## LiNi6O7 (No. 148)
r²SCAN results
total magnetic moment per atom: 0.0 μB/atom

## Zr2OsPtSb2 (P21/m), (101) surface
r²SCAN results
surface energy σ: 1.0 J m⁻²

## LiAgCo2O4 (No. 194), temperature: 300
r2SCAN+U results
phonon thermal conductivity in the c direction at room temperature from the BTE with r2SCAN+U force constants: 8.95 W/(m·K)

## L21 Ru2TiSi
r²SCAN results
lattice thermal conductivity along the most conductive direction at room temperature (BTE, r2SCAN): 33.27 W/(m·K)

## Nb5TcNi2B6 (No. 38)
r²SCAN results
density: 8.08 g cm⁻³
energy relative to the most stable decomposition products: 27 meV/atom
atomisation energy per atom: 6.75 eV/atom
DOS at the Fermi level: 0.37 per eV per atom

## Li5MgVNiAs4 (No. 23)
r2SCAN+rVV10 results
E_f: -0.7 eV/atom

## LiZn5N4 (No. 111)
r²SCAN results
G: 69 GPa
Young modulus: 176 GPa

## CsScP2S6 (No. 149)
r2SCAN+rVV10 results
average volume per atom: 29 Å³/atom

## Ti5CuBi3 (No. 193)
the bands' velocities (r2SCAN, with PBEsol's spin-orbit correction) results
r2SCAN plasma frequency: 2.50 eV

## (OF2)(PF5) (No. 6)
r2SCAN+rVV10 results
incompressibility: 9 GPa

## hexagonal Ge2Sb2Te5 (P-3m1)
rev-vdW-DF2 results
density: 6.31 g cm⁻³
energy relative to the most stable decomposition products: 4 meV/atom
experiment: density 6.35 g/cm³ (trigonal, single crystal, X-ray density)

## Be5Al13C4N11 (No. 156)
r2SCAN+rVV10 results
total magnetic moment per atom: 0.0 μB/atom

## ScPt3Ga6 (No. 193)
r²SCAN results
average volume per atom: 16 Å³/atom

## Ti5Sn3O (No. 193), spin-orbit: if heavy
the bands' velocities (r2SCAN, with PBEsol's spin-orbit correction) results
Drude plasma energy at the r2SCAN level, with any correction for the spin-orbit interaction: 2.33 eV

## RbCuS2 (Cmcm)
r²SCAN results
total magnetic moment per atom: 0.0 μB/atom

## ordered LiAs0.5P0.5 (No. 14)
r²SCAN results
total magnetic moment per atom: 0.0 μB/atom

## InSnGeAs(11-20) surface (No. 160)
r2SCAN+rVV10 results
VBM depth below vacuum: 4.8 eV

## LiDy2TaO6 (No. 14)
r2SCAN+rVV10 results
incompressibility: 124 GPa

## Ga3GeSbAs2 (No. 44)
r²SCAN results
G: 43 GPa
Young modulus: 106 GPa

## Tl4Al3Si3O12F (No. 218)
HSE06 results
calculated min. direct gap: 5.16 eV

## ZrCuSiAs-type LaMnAsO (No. 129), temperature: 300
r²SCAN results
4-phonon to total scattering rate ratio for heat-carrying modes (phonon BTE, r2SCAN, 300 K): 6.0 %
phonon MFP at 50% of cumulative κL at room temperature from the Boltzmann transport equation with r2SCAN: 40.2 nm

## Co8Ni (No. 139)
r²SCAN results
E_f: 0.0 eV/atom

## YWB4 (No. 65)
r²SCAN results
total magnetic moment per atom: 0.0 μB/atom

## BeAl2GeN4 (No. 82)
r²SCAN results
E_f: -1.2 eV/atom